[LDA] O2 Ti1 in P4_2/nmc, no. 137: effective mass of electrons = 0.63 m₀ [lab value: O2 Ti1 (anatase, I41/amd): electron mass 1 m_e (approximate)]
[PBE+SOC] RbKH2 in P4/mmm: effective mass of electrons = 0.47 m₀
[WC] Al1 Ga1 In2 O6 in R3, no. 146, (0001) biaxial strain, ε = -1.6%: effective mass of electrons = 0.21 m₀
[PBE] As4 Ga1 Li1 Sn2 in I-4, no. 82, pressure: 3 GPa: effective mass of electrons = 0.05 m₀
[GFN1-xTB (tight binding)] Ge1 N8 Si4 Sn1 in Pm, no. 6: effective mass of electrons = 0.99 m₀
[PBEsol] KGaGeO4 in P63: effective mass of electrons = 0.39 m₀
[rSCAN] Al5 B1 N6 in P3m1, no. 156: effective mass of electrons = 0.34 m₀
[SCAN] ordered Hg0.5Zn0.5S in Cm, no. 8, -3% axial strain in the [010] direction: effective mass of electrons = 0.10 m₀
[PBE] Al3 Ga1 P2 Sb2 in P-4m2, no. 115, under biaxial strain of +3% in the (001) plane, other dimensions fixed: effective mass of electrons = 0.08 m₀
[PBE] Cd4Sn2SiGeO12 in R-3: effective mass of electrons = 0.16 m₀
[revTPSS] ordered Ga0.25Al0.75N in P-43m, no. 215 (remark: doubtful: the result may have an error that comes from the set-up or the analysis): effective mass of electrons = 0.34 m₀
[PBE+D3(BJ)] orthorhombic ZnGeN2 in Pna2_1, no. 33, [001]–[010] shear strain: +4.5%: effective mass of electrons = 0.17 m₀
[LDA (VWN)] Cd1 S2 Sn1 in R3m, no. 160, +1.5% axial strain in the [1-100] direction (remark: doubtful): effective mass of electrons = 0.38 m₀
[PBE] Cd1 In1 O4 Sc1 in R3m, no. 160, (11-20) biaxial strain, ε = -2%: effective mass of electrons = 0.28 m₀
[PBE] O8 Si1 Sn1 Zr2 in I-4m2, no. 119, (001) biaxial strain, ε = +1%: effective mass of electrons = 0.72 m₀
[PBEsol] Lu1 Nb1 O8 Sc1 Ta1 in P2, no. 3, (010) biaxial strain, ε = +1.5%: effective mass of electrons = 3.48 m₀
[PBEsol] Ba2 La1 O6 Ta1 in C2/m, no. 12, (001) biaxial strain, ε = -2%: effective mass of electrons = 0.74 m₀
[LDA] Ge1 Hf1 O4 in P-4m2, no. 115: effective mass of electrons = 0.24 m₀
[LDA] Na1 O1 Tl1 in P6_3mc, no. 186: effective mass of electrons = 0.25 m₀
[LDA] As3 Li2 in C2/m, no. 12 (remark: doubtful): effective mass of electrons = 0.24 m₀
[PBEsol] chalcopyrite LiInTe2: effective mass of electrons = 0.19 m₀
[PBEsol] Cu1 In2 Li1 Se4 in I-4, no. 82, under biaxial strain of -1.5% in the (001) plane, other dimensions fixed: effective mass of electrons = 0.08 m₀
[PBE] InAlN2 in P3m1, on the lattice of GaAlN2: effective mass of electrons = 0.22 m₀
[PBE] Ag5 Cl2 P1 S4 in Amm2, no. 38: effective mass of electrons = 0.23 m₀